First-principles data

orthorhombic lead hafnate (No. 55) | DFT-r2SCAN | 6s-projected electron count per Pb site in the occupied bands 1.8 | normalized first moment of the occupied Pb 6s projected density of states about the VBM -5.53 eV | 6p-projected electron count per Pb site in the occupied bands 0.9 | normalized first moment of the occupied Pb 6p projected density of states about the VBM -3.09 eV | 5d-projected electron count per Hf site in the occupied bands 1.7 | normalized first moment of the occupied Hf 5d projected density of states about the VBM -3.52 eV
PdIrBa2N (No. 123) | r2SCAN+rVV10 | 2p-projected electron count per N site in the occupied bands 4.2 | centre of gravity of the occupied N 2p states with respect to the Fermi energy -4.69 eV
CoYCsS3 (No. 63) | r2SCAN+rVV10 | 5p-projected electron count per Cs site in the occupied bands 6.0 | normalized first moment of the occupied Cs 5p projected density of states about the VBM -8.03 eV | 4d-projected electron count per Y site in the occupied bands 1.9 | 3d-projected electron count per Co site in the occupied bands 7.4 | normalized first moment of the occupied Co 3d projected density of states about the VBM -2.45 eV | 3p-projected electron count per S site in the occupied bands 4.9
GaCoSc2Se (No. 129) | DFT-r2SCAN | 4p-projected electron count per Ga site in the occupied bands 2.7 | centre of gravity of the occupied Ga 4p states with respect to the Fermi energy -2.47 eV | 4p-projected electron count per Se site in the occupied bands 4.8 | centre of gravity of the occupied Se 4p states with respect to the Fermi energy -4.92 eV
Sn2Ga3CoLa3 (No. 189) | DFT-r2SCAN | 5d-projected electron count per La site in the occupied bands 2.2 | centre of gravity of the occupied La 5d states with respect to the Fermi energy -2.12 eV | 4f-projected electron count per La site in the occupied bands 0.2 | centre of gravity of the occupied La 4f states with respect to the Fermi energy -1.44 eV | 3d-projected electron count per Co site in the occupied bands 7.8 | centre of gravity of the occupied Co 3d states with respect to the Fermi energy -1.61 eV
MgCrIr2 (P4/mmm) | DFT-r2SCAN | 3d-projected electron count per Cr site in the occupied bands 4.9 | centre of gravity of the occupied Cr 3d states with respect to the Fermi energy -2.64 eV | 5d-projected electron count per Ir site in the occupied bands 8.2 | centre of gravity of the occupied Ir 5d states with respect to the Fermi energy -3.23 eV
Au7Ga (Fm-3m) | DFT-r2SCAN | 5d-projected electron count per Au site in the occupied bands 9.7 | centre of gravity of the occupied Au 5d states with respect to the Fermi energy -4.47 eV | 4s-projected electron count per Ga site in the occupied bands 1.5 | centre of gravity of the occupied Ga 4s states with respect to the Fermi energy -6.31 eV | 4p-projected electron count per Ga site in the occupied bands 2.4 | centre of gravity of the occupied Ga 4p states with respect to the Fermi energy -4.29 eV
Cu2SiSe3 (No. 44) | DFT-r2SCAN | 3d-projected electron count per Cu site in the occupied bands 9.8 | centre of gravity of the occupied Cu 3d states with respect to the Fermi energy -2.27 eV | 3p-projected electron count per Si site in the occupied bands 2.3 | 4p-projected electron count per Se site in the occupied bands 4.6 | centre of gravity of the occupied Se 4p states with respect to the Fermi energy -4.37 eV